* orthorhombic MgZnO2 (#26), electrons in the conduction band: HSE06 + spin-orbit coupling Seebeck coefficient at 300 K and a carrier concentration of 1e+18 cm⁻³ -347 μV K⁻¹, Seebeck coefficient at 300 K and a carrier concentration of 1e+19 cm⁻³ -163 μV K⁻¹, Seebeck coefficient at 300 K and a carrier concentration of 1e+20 cm⁻³ -45 μV K⁻¹
* BiSiTe3 (P-31m), holes: HSE06 + spin-orbit coupling Seebeck coefficient at 300 K and a carrier concentration of 1e+18 cm⁻³ 341 μV K⁻¹, Seebeck coefficient at 300 K and a carrier concentration of 1e+19 cm⁻³ 180 μV K⁻¹, Seebeck coefficient at 300 K and a carrier concentration of 1e+20 cm⁻³ 98 μV K⁻¹, Seebeck coefficient at 300 K and a carrier concentration of 1e+21 cm⁻³ 44 μV K⁻¹
* rhombohedral bismuth(III) telluride, electrons in the conduction band: HSE06 + spin-orbit coupling Seebeck coefficient at 300 K and a carrier concentration of 1e+18 cm⁻³ -76 μV K⁻¹, Seebeck coefficient at 300 K and a carrier concentration of 1e+19 cm⁻³ -182 μV K⁻¹, Seebeck coefficient at 300 K and a carrier concentration of 1e+20 cm⁻³ -47 μV K⁻¹
* rhombohedral HgGa4Sb4Te (#160), holes in the valence band: r2SCAN + spin-orbit coupling (remark: The undoped crystal's own electrons and holes change the coefficient by 10 μV/K or more up to 10¹⁸ per cm³ at 300 K, up to 10¹⁹ at 600 K and up to 10¹⁹ at 900 K, and the second set's often at heavier doping and lower temperature too. Those values, of which some even have their sign reversed, hang on the gap, and on giving electrons and holes the same relaxation time. r2SCAN usually makes a gap too narrow. HSE06 gives these bands a gap of 0.34 eV) Seebeck coefficient at 300 K and a carrier concentration of 1e+18 cm⁻³ 111 μV K⁻¹, Seebeck coefficient at 300 K and a carrier concentration of 1e+19 cm⁻³ 150 μV K⁻¹, Seebeck coefficient at 300 K and a carrier concentration of 1e+20 cm⁻³ 60 μV K⁻¹
* tetragonal RbCuC2 (#131), holes in the valence band: r2SCAN + spin-orbit coupling Seebeck coefficient at 300 K and a carrier concentration of 1e+18 cm⁻³ 754 μV K⁻¹, Seebeck coefficient at 300 K and a carrier concentration of 1e+19 cm⁻³ 556 μV K⁻¹, Seebeck coefficient at 300 K and a carrier concentration of 1e+20 cm⁻³ 358 μV K⁻¹, Seebeck coefficient at 300 K and a carrier concentration of 1e+21 cm⁻³ 163 μV K⁻¹
* rhombohedral Bi2S3 (bismuth(III) sulfide) (#166), electrons in the conduction band: r2SCAN + spin-orbit coupling (remark: The undoped crystal's own electrons and holes change the coefficient by 10 μV/K or more up to 10¹⁸ per cm³ at 600 K and up to 10¹⁹ at 900 K, and the second set's often at heavier doping and lower temperature too. Those values hang on the gap, and on giving electrons and holes the same relaxation time. r2SCAN usually makes a gap too narrow. HSE06 gives these bands a gap of 0.61 eV) Seebeck coefficient at 300 K and a carrier concentration of 1e+18 cm⁻³ -332 μV K⁻¹, Seebeck coefficient at 300 K and a carrier concentration of 1e+19 cm⁻³ -156 μV K⁻¹, Seebeck coefficient at 300 K and a carrier concentration of 1e+20 cm⁻³ -57 μV K⁻¹
* monoclinic Ca3SiN3F (#15), electrons in the conduction band: HSE06 + spin-orbit coupling Seebeck coefficient at 300 K and a carrier concentration of 1e+18 cm⁻³ -399 μV K⁻¹, Seebeck coefficient at 300 K and a carrier concentration of 1e+19 cm⁻³ -209 μV K⁻¹, Seebeck coefficient at 300 K and a carrier concentration of 1e+20 cm⁻³ -64 μV K⁻¹
* trigonal Tl3V5O14 (#157), holes in the valence band: HSE06 + spin-orbit coupling Seebeck coefficient at 300 K and a carrier concentration of 1e+18 cm⁻³ 689 μV K⁻¹, Seebeck coefficient at 300 K and a carrier concentration of 1e+19 cm⁻³ 491 μV K⁻¹, Seebeck coefficient at 300 K and a carrier concentration of 1e+20 cm⁻³ 294 μV K⁻¹, Seebeck coefficient at 300 K and a carrier concentration of 1e+21 cm⁻³ 104 μV K⁻¹
* β-LiAsSe2, holes in the valence band: HSE06 + spin-orbit coupling Seebeck coefficient at 300 K and a carrier concentration of 1e+18 cm⁻³ 555 μV K⁻¹, Seebeck coefficient at 300 K and a carrier concentration of 1e+19 cm⁻³ 360 μV K⁻¹, Seebeck coefficient at 300 K and a carrier concentration of 1e+20 cm⁻³ 186 μV K⁻¹, Seebeck coefficient at 300 K and a carrier concentration of 1e+21 cm⁻³ 56 μV K⁻¹
* monoclinic SnN2S2 (#12), electrons in the conduction band: r2SCAN + spin-orbit coupling Seebeck coefficient at 300 K and a carrier concentration of 1e+18 cm⁻³ -598 μV K⁻¹, Seebeck coefficient at 300 K and a carrier concentration of 1e+19 cm⁻³ -400 μV K⁻¹, Seebeck coefficient at 300 K and a carrier concentration of 1e+20 cm⁻³ -204 μV K⁻¹, Seebeck coefficient at 300 K and a carrier concentration of 1e+21 cm⁻³ -42 μV K⁻¹
* tetragonal Ag3InAl2Se6 (#82), holes in the valence band: r2SCAN + spin-orbit coupling (remark: The undoped crystal's own electrons and holes change the coefficient by 10 μV/K or more up to 10¹⁸ per cm³ at 900 K, and the second set's often at heavier doping and lower temperature too. Those values hang on the gap, and on giving electrons and holes the same relaxation time. r2SCAN usually makes a gap too narrow. HSE06 gives these bands a gap of 1.75 eV) Seebeck coefficient at 300 K and a carrier concentration of 1e+18 cm⁻³ 532 μV K⁻¹, Seebeck coefficient at 300 K and a carrier concentration of 1e+19 cm⁻³ 340 μV K⁻¹, Seebeck coefficient at 300 K and a carrier concentration of 1e+20 cm⁻³ 179 μV K⁻¹, Seebeck coefficient at 300 K and a carrier concentration of 1e+21 cm⁻³ 79 μV K⁻¹
* orthorhombic Y2S3 (yttrium(III) sulfide) (#62), electrons in the conduction band: HSE06 + spin-orbit coupling Seebeck coefficient at 300 K and a carrier concentration of 1e+18 cm⁻³ -393 μV K⁻¹, Seebeck coefficient at 300 K and a carrier concentration of 1e+19 cm⁻³ -204 μV K⁻¹, Seebeck coefficient at 300 K and a carrier concentration of 1e+20 cm⁻³ -64 μV K⁻¹